{"formula": "isolated Ar⁰–I⁰ atom pair", "case": "lowest state found, classical two-body scattering using the repulsive portion of V(R), COM collision energy", "xc": "scalar-relativistic ωB97M-V", "remark": "not checked against measurements", "momentum-transfer cross section (at 100 eV) [Å²]": 4.97, "momentum-transfer cross section (at 300 eV) [Å²]": 2.91, "momentum-transfer cross section (at 1000 eV) [Å²]": 1.44, "momentum-transfer cross section (at 3000 eV) [Å²]": 0.694}
{"formula": "an isolated pair of neutral Li and Ga atoms", "case": "lowest electronic state found, relative to the separate atoms", "xc": "scalar-relativistic PBE0", "remark": "not checked against measurements", "interaction energy (2.2 Å apart) [eV]": -0.507}
{"formula": "gas-phase reaction PMe2(OMe) → PMe2 + OMe", "xc": "CCSD(T)//PBE0-D3(BJ)", "remark": "not checked against measurements", "bond dissociation enthalpy at 298 K [kJ/mol]": 354.3}
{"formula": "formation of the HfO⁺/H⁻ ion pair in electron collisions with free Hf(O)H molecules", "xc": "B2GP-PLYP-D3(BJ)//ωB97X-D3(BJ)", "remark": "not checked against measurements", "thermochemical threshold energy at 0 K [eV]": 9.39}
{"formula": "GeO₂ on (111) germanium", "case": "Ge atom (bonded to 1 H at 1.52 Å and 3 Ge at 2.43 to 2.46 Å; 0.9 Å into the Ge from the interface) in a stack", "xc": "PBEsol ΔSCF on HSE06 geometries", "remark": "atoms' shifts narrowly missed their lab check; one small model of the interface", "core-level Ge 2p binding-energy shift (relative to the mean line inside the Ge) [eV]": -0.02, "initial-state part of the Ge 2p shift (relative to the mean line inside the Ge) [eV]": -0.20, "final-state (screening) part of the Ge 2p shift (relative to the mean line inside the Ge) [eV]": 0.18}
{"formula": "TiN(111) surface with a full O monolayer at bulk-continuation N sites, one in three O present as O-H", "case": "reaction OH* + BuSH → SBu* + H2O (BuSH = butanethiol), 0.93 nm² surface unit cell", "xc": "r²SCAN+rVV10", "remark": "this method missed its lab check on barriers", "activation barrier (from the adsorbed state) [eV]": 2.95, "transition-state energy (relative to the separated reactants) [eV]": 2.08}
{"formula": "La-substituted wurtzite Al₀.₆₇Sc₀.₃₃N (16.7% cation-site substitution)", "case": "(0001) thin film under +3% biaxial strain, one quasirandom Al₂₄Sc₁₆La₈N₄₈ supercell", "xc": "LDA", "remark": "not checked against measurements", "longitudinal sound speed along c at open circuit [km/s]": 6.97}
{"formula": "gas-phase dissociative electron attachment e⁻ + InMe2Cl → InMe2 + Cl⁻", "xc": "ωB97M-V//ωB97X-D3(BJ)", "remark": "not checked against measurements", "thermochemical threshold energy at 0 K [eV]": 0.77}
{"formula": "gas-phase ion-pair formation e⁻ + Nb(NtBu)Br3 → NbBr3⁻ + NtBu⁺ (rearranged) + e⁻", "xc": "ωB97M-V//ωB97X-D3(BJ)", "remark": "not checked against measurements; the double hybrid and the other functionals disagree", "thermochemical threshold energy at 0 K [eV]": 9.09}
{"formula": "an isolated pair of neutral Sb and Pt atoms", "case": "lowest electronic state found, head-on collision, by centre-of-mass energy", "xc": "scalar-relativistic Hartree-Fock", "remark": "not checked against measurements; lacks spin-orbit coupling, which matters here", "distance of closest approach (at 1 eV) [Å]": 2.107, "distance of closest approach (at 3 eV) [Å]": 1.984, "distance of closest approach (at 10 eV) [Å]": 1.771, "distance of closest approach (at 30 eV) [Å]": 1.546, "distance of closest approach (at 100 eV) [Å]": 1.274}
{"formula": "InP", "case": "La_In center, with 1 × 10²⁰ cm⁻³ of charge-neutral defects", "xc": "HSE06 (partly with r²SCAN force constants) + T-matrix and Boltzmann transport", "remark": "the same calculation in r2SCAN missed its lab check; from a small supercell, whose images affect the defect strongly", "lattice thermal conductivity at 300 K (free paths limited by boundaries to 20 nm) [W/(m K)]": 3.82, "lattice thermal conductivity at 300 K (free paths limited by boundaries to 100 nm) [W/(m K)]": 8.11, "lattice thermal conductivity at 300 K (free paths limited by boundaries to 1000 nm) [W/(m K)]": 14.6}
{"formula": "La₃Se₄", "sg": "I-43d", "case": "relaxed using the r2SCAN functional", "xc": "PBEsol + Boltzmann transport with a constant mean free path", "remark": "the same calculation in r2SCAN missed its lab check; without dispersion, so weakly bound layers or chains may lie too far apart", "apparent carrier density from the size of the mean Hall coefficient at 295 K [×10²² cm⁻³]": 0.638, "Hall mobility at 295 K per nm of mean free path [cm²/(V s)]": 3.75}
{"formula": "[TiO(H₂P₂O₇)(H₂O)₃](aq)", "case": "distorted octahedral, singlet, ligand bound by 2 phosphoryl O, protonated at phosphoryl O ×2; ligand, in any protonation state: pyrophosphate", "xc": "B3LYP-D4/C-PCM with no outer waters", "bond length from Ti to the ligand's phosphoryl O [Å]": 1.976, "bond length from Ti to oxo [Å]": 1.630, "shortest bond length from Ti to water [Å]": 2.105, "longest bond length from Ti to water [Å]": 2.463}
{"formula": "Σ33 (118)[1-10] CSL symmetric tilt grain boundary in Cu (fcc)", "xc": "r2SCAN", "remark": "not checked against measurements; a lower structure may exist; may depend on the cell's size", "work of separation [J/m²]": 3.10}
{"formula": "amorphous Ga-Zn oxide (Ga:Zn = 1:1)", "case": "O atom (bonded to 3 Ga; 2.78 Å from the defect) at interstitial H (charge +1; as a hydroxyl; nearest metals Ga at 2.4 Å, Ga at 2.5 Å, Ga at 2.5 Å, Zn at 2.6 Å and Zn at 2.7 Å)", "xc": "r2SCAN", "remark": "such values missed their lab check; a learned potential made the glass", "quadrupole coupling C_Q of ¹⁷O [MHz]": 4.38, "field-gradient asymmetry η": 0.11}
{"formula": "OH-terminated amorphous Al₂O₃ (7.2 OH nm⁻²)", "case": "reaction O-[C4H11Si]* + MoCl5 → O-MoCl4* + [C4H11Si]Cl at a full inhibitor layer of butylsilane (bound by SiH3(nBu) + H* → SiC4H11* + H2; 2.7 per nm²), supercell area 1.11 nm², p_gas = 10 Pa", "xc": "transition-state theory on r²SCAN+rVV10", "remark": "not checked against measurements; an unconfirmed saddle; one patch of a glass that a learned potential made; the slab has a lower form; with estimated vibrations", "Arrhenius activation energy of the reaction from the adsorbed state (400 °C) [eV]": 0.69, "log10 of the prefactor of the reaction from the adsorbed state in s⁻¹ (400 °C)": 13.2, "log10 of the rate constant of the reaction from the adsorbed state in s⁻¹ (400 °C)": 8.0, "log10 of the reverse rate constant in s⁻¹ (400 °C)": 8.5, "log10 of the reaction probability per collision (400 °C)": -3.4}
{"formula": "oxygen interstitial defect in a-Ga-Zn-O, Ga/Zn = 5/1", "case": "at a site where it rests at charge 0 as a peroxide ion, with O bonded to Zn at 2.05 Å, Ga at 2.11 Å, Ga at 2.34 Å, and O bonded to Ga at 1.83 Å", "xc": "DD-PBE0", "remark": "a learned potential made the glass; not checked against measurements, and a related check on crystals missed; a single hole may be bound too weakly; one site in one model", "effective correlation energy U [eV]": -0.61}
{"formula": "gas-phase reaction e + BH(PH₃) → B(PH₃) + H⁺ + 2e", "xc": "B2GP-PLYP-D3(BJ)//ωB97X-D3(BJ)", "remark": "not checked against measurements; a ground state's spin is unsure", "thermochemical threshold energy at 0 K [eV]": 17.49}
{"formula": "HN(CH₃)₂* on Si-terminated Mo₅Si₃(110)", "xc": "rev-vdW-DF2", "remark": "this method missed its lab check", "adsorption energy (negative if bound) [eV]": -1.10, "formation energy (against CH4(g), NH3(g) and H2(g)) [eV]": 0.79}
{"formula": "gas-phase dissociation GeCl3(dmp) → GeCl3 + dmp", "case": "dmp: 3-dimethylaminopropyl", "xc": "ωB97M-V//ωB97X-D3(BJ)", "remark": "not checked against measurements", "bond dissociation energy at 0 K [eV]": 3.41}
{"formula": "otherwise uncovered (10-10) surface of GaN", "case": "reaction CH3* + H* → CH2* + H2(g) (elimination from an adsorbed fragment; the group's H leaves with the other site's H) at two bonded surface atoms (Ga-CH3 and N-H), surface cell area 1.32 nm²", "xc": "rev-vdW-DF2//r²SCAN+rVV10", "remark": "not checked against measurements", "activation barrier [eV]": 4.24}
{"formula": "AlN(0001), with NH2 on three in four of the top Al atoms and NH3 on the rest", "case": "reaction N-H* + Ru(PhEt)(Et-chd) → N-Ru(PhEt)(Et-chd·H)* (Ru(PhEt)(Et-chd) = (1-ethyl-1,4-cyclohexadiene)(ethylbenzene)ruthenium), 1.00 nm² cell, gas at 10 Pa", "xc": "transition-state theory on rev-vdW-DF2//r²SCAN+rVV10", "remark": "this method missed its lab check on sticking probabilities; a lower path may exist; crowded by its periodic images; includes a surface proton's move; the polar slab has an unscreened field; the product can fall back, so it assumes a further step that takes 1 s; with estimated vibrations", "log10 of the net rate per site in s⁻¹, ignoring competing reactions (150 °C)": -38.8, "log10 of the net rate per site in s⁻¹, ignoring competing reactions (250 °C)": -34.7, "log10 of the net rate per site in s⁻¹, ignoring competing reactions (350 °C)": -31.8, "log10 of the net rate per site in s⁻¹, ignoring competing reactions (450 °C)": -29.7}
{"formula": "gas-phase reaction Y(NMe2)3 + NH3 → Y(NH2)(NMe2)2 + HNMe2", "xc": "PBE0-D3(BJ)", "remark": "not checked against measurements", "reaction enthalpy at 298 K [kJ/mol]": -1.8, "reaction entropy at 298 K and 1 bar [J/(mol K)]": 23}
{"formula": "Hf₀.₅Zr₀.₅O₂:Ca (Pca2₁, 3.12% cation-site substitution, 1.56% of O sites vacant for charge balance)", "case": "zero stress, single Zr₁₆Hf₁₅CaO₆₃ SQS cell, homogeneous polarization switching with polar and spacer layers interchanged", "xc": "r2SCAN", "remark": "not checked against measurements", "energy of the reversed state relative to the start, with the dopants left in place [meV per formula unit]": 16.0, "spontaneous polarization (half the charge switched along c) [μC/cm²]": 47.5}
{"formula": "Al(CH₃)Cl(ads) → AlCl(ads) + CH₃(ads) on Al-terminated theta-CuAl₂(001)", "xc": "harmonic transition-state theory on RPBE//rev-vdW-DF2", "log10 of the forward rate constant in s⁻¹ (200 °C)": 6.3, "log10 of the forward rate constant in s⁻¹ (300 °C)": 7.5, "log10 of the forward rate constant in s⁻¹ (400 °C)": 8.3, "log10 of the backward rate constant in s⁻¹ (300 °C, per site at unit coverages)": 10.5}
{"formula": "missing oxygen atom in amorphous In-Zn oxide with an In-to-Zn atomic ratio of 1:2", "case": "156-atom supercell, sample 5, EF at the CBM, referenced to ½O₂", "xc": "DD-PBE0", "remark": "a learned potential made the glass; not checked against measurements; the highest saddle's energy is only estimated", "lowest formation energy plus long-range migration barrier (charge +2) [eV]": 3.67}
{"formula": "a-InGaZnO (In:Ga:Zn = 4:1:1)", "case": "O atom (bonded to 3 In and 1 Zn; 2.50 Å from the defect) at an O vacancy (charge 0; the missing O was bonded to 3 In and 1 Zn; nearest metals Zn at 1.9 Å, In at 2.0 Å, In at 2.1 Å, In at 2.3 Å and In at 3.7 Å)", "xc": "HSE06 on r²SCAN geometries", "remark": "such values missed their lab check; a learned potential made the glass; it may ionize in a larger cell", "quadrupole coupling C_Q of ¹⁷O [MHz]": 4.78}
{"formula": "bare Ru(0001) surface", "case": "O atom (in CHO2; bonded to H and C) of reacted HCOOH (split into CHO2 (on Ru) and H (on Ru)), adsorbed at an areal density of 0.99/nm²", "xc": "r²SCAN on r²SCAN+rVV10 geometries", "remark": "other products may be lower", "Bader charge of O (ground state) [e]": -1.19, "Bader charge of O (with the core hole, counting its charge) [e]": -0.75, "adsorbate's gain of Bader electrons with the core hole (which overstates the charge transfer)": 0.63}
{"formula": "the gas-phase dissociative ionization e⁻ + TeMe(NCO) → TeMe⁺ + NCO + 2 e⁻", "xc": "r²SCAN-D4//ωB97X-D3(BJ)", "remark": "not checked against measurements", "thermochemical threshold energy at 0 K [eV]": 10.77}
{"formula": "HCl on the bare surface of amorphous HfO₂", "case": "coverage 0.84 × 10¹⁴ cm⁻², molecular state", "xc": "HSE06-D3//r²SCAN+rVV10", "remark": "not checked against measurements; one small patch, and a learned potential made the glass; at best metastable, as a reacted form is lower in r2SCAN+rVV10", "adsorption energy (negative if bound) [eV]": -0.58}
{"formula": "MoF5 adsorbed on Mo(111)", "xc": "detailed balance with unit sticking on rev-vdW-DF2", "remark": "this method missed its lab check on binding energies; some starts fell apart, so it may be short-lived", "log10 of the desorption rate constant in s⁻¹ (200 °C)": -33.0, "log10 of the desorption rate constant in s⁻¹ (300 °C)": -24.0, "log10 of the desorption rate constant in s⁻¹ (400 °C)": -17.7}
{"formula": "regular network In-O bond near the interface of a-In₃GaZn₂O₈ with an a-Al₂O₃ overlayer", "case": "3.3 Å into the amorphous In3GaZn2O8 from interface 2, total charge 0, reaction: among the atoms of In-O + HF, a step that breaks Zn-O and O-H and forms Zn-O, Zn-O and O-H", "xc": "HSE06", "remark": "one path at one site in one model; not checked against measurements", "energy of the initial state relative to the neutral site alone and HF in the gas [eV]": -0.65, "energy of the final state relative to the neutral site alone and HF in the gas [eV]": -0.94}